First-principles data

Formula, Space group, System, Theory, Remark, Result
an extra Ru atom in amorphous La2O3, -, "charge 0, mean over cells' lowest sites", DD-PBE0 on r2SCAN geometries, not checked against measurements; a learned potential made the glass; the glass settled further in some cells, solution energy (against a free Ru atom) -3.29 eV
aqueous oxidation of the Si-H bond of Si(SiH3)(PH2)(OH)-H (a cluster model of silicon with phosphorus) by HO2⁻, -, "1 M etchant, +3 explicit H2O, multi-step oxidation", ωB97M-V/C-PCM//B3LYP-D4, "this method missed its lab check; the change with temperature is unreliable; probably too high, as this functional overestimates saddles with a long O-O bond", "log10 of the Eyring rate per bond in s⁻¹ (80 °C, 1 mol/L of etchant) 4.4"
Cu2ZrIn, Fm-3m, r2SCAN structure, r2SCAN with spin–orbit coupling, -, product ρλ of resistivity and mean free path (constant mean free path) 13.1 ×10⁻¹⁶ Ω m²
clean Ag(100) surface after uptake of 6.0 Br atoms/nm², -, "removal of one surface atom as AgBr(g), surface area of 1.33 nm² per cell", rev-vdW-DF2//r2SCAN+rVV10, not checked against measurements; an upper bound, "removal energy (at the easiest site found, with any ligands taken from the surface) 3.01 eV"
low quartz (SiO2), -, "(H_i + As_Si) complex, charge 0, atom: O with 1 H at 0.97 Å and 1 Si at 1.60 Å, 1.0 Å from the defect", r²SCAN, -, Bader charge of O (ground state) -1.50 e; change in the Bader charge of O (from the perfect crystal) 0.12 e
gas-phase dissociation SiMe2(iBu) → SiMe2 + iBu, -, -, PBE0-D3(BJ)//ωB97X-D3(BJ), not checked against measurements, bond dissociation energy at 0 K 2.69 eV
Al2O3-on-SiO2 dielectric stack on the (001) surface of silicon, -, Si atom (bonded to 4 O at 1.58 to 1.63 Å; 2.1 Å into the amorphous SiO2 from the SiO2/Al2O3 interface nearest the channel's upper face) in a stack, HSE, one small model of the interface, intrinsic-atomic-orbital (IAO) charge of Si (ground state) 1.82 e
neutral P atom interacting with a neutral Y atom in vacuum, -, "lowest-lying state found, classical elastic scattering, repulsive part of the interaction, Y initially at rest, vs. P lab kinetic energy", scalar-relativistic r2SCAN, not checked against measurements, nuclear stopping cross section (at 135 eV) 205 eV Å²; nuclear stopping cross section (at 405 eV) 363 eV Å²; nuclear stopping cross section (at 1348 eV) 575 eV Å²; nuclear stopping cross section (at 4045 eV) 819 eV Å²
Mo((CH3)3CN)2(N(CH3)2)2 adsorbed on Mo/Si-terminated tetragonal MoSi2(110), -, -, RPBE//rev-vdW-DF2, the same calculation in rev-vdW-DF2 missed its lab check, "adsorption energy (negative if bound) 0.59 eV; formation energy (against Mo(s), CH4(g), NH3(g) and H2(g)) 13.58 eV"
"rearranged form of bare β-Si3N4(0001), after replacing 2 N by 3 O at 2.7 places per nm²", -, "reaction 2 N(surface) + 3 H2O(g) → 3 O(surface) + 2 NH3(g), surface area of 1.50 nm² per cell", rev-vdW-DF2//r2SCAN+rVV10, "not checked against measurements; a rebuilt layer, which a real surface needn't reach; its edge-sharing tetrahedra may be unusually reactive", mean reaction energy (from zero up to this coverage) -5.13 eV; mean reaction energy (from 2.0 per nm² up to this coverage) -4.80 eV
entrance-channel complex of the gas-phase HfCl4 + SiF(OH)(OSiH3)2 → Hf(OSiF(OSiH3)2)Cl3 + HCl reaction, -, singlet; second reactant: a molecular model of a silanol beside a fluoride; surface modeled: silica, PW6B95-D3(BJ)//ωB97X-D3(BJ), not checked against measurements, enthalpy at 298 K relative to the separated reactants -76.0 kJ/mol
orthorhombic Hf0.5Zr0.5O2 capacitor with TiN(111) electrodes and an excess of 5.6 oxygen atoms per nm², -, N atom (bonded to 5 Ti at 1.98 to 2.29 Å; 1.9 Å from the defect's centre; 0.7 Å into the electrode from the electrode's outer plane that the polarization points towards) at interstitial H (2.6 Å into the electrode from the electrode's outer plane that the polarization points towards) in a stack, r2SCAN ΔSCF, atoms' shifts narrowly missed their lab check; one small model of the interface; the oxide has a head-to-head domain wall, "core-level N 1s binding energy (from the Fermi level, calibrated to one measured line) 397.18 eV; core-level N 1s binding-energy shift (relative to the mean line inside the electrode without the defect) 0.20 eV"